compound & symmetry & theory & result \\
\hline
ScAlV2O6 & P1, No. 1 & r2SCAN+U & quadrupole coupling size (Al) 2.11 MHz; highest NQR line (Al) 0.614 MHz \\
C32H34N2O2S2 & P-1, No. 2 & r2SCAN+rVV10 & electron mass (along a) 1.0 m_e \\
YIrZn & Cmcm & DFT-r2SCAN & mean Bader basin volume (Y) 15.1 Å³; mean Bader basin volume (Ir) 26.4 Å³; mean Bader basin volume (Zn) 15.0 Å³ \\
SrRh4Sn2 & P42/mnm, No. 136 & DFT-r2SCAN & interband ε2 (3 eV) 14; interband ε2 (5 eV) 5.1 \\
LiAcCu2As2 & P-3m1, No. 164 & DFT-HSE06 & calculated band gap 0.00 eV \\
MgMnF5 & P21/c, No. 14 & r2SCAN+U & net magnetic moment 0.00 μB/atom \\
ZnMnF6 & R-3, No. 148 & r2SCAN+U & other spins edge below the valence band top 0.08 eV; other spins edge above the conduction band bottom 0.97 eV \\
C12H28N6NiS2 & P-1, No. 2 & r2SCAN+rVV10 & electron mass (at 2° from c) 7.8 m_e \\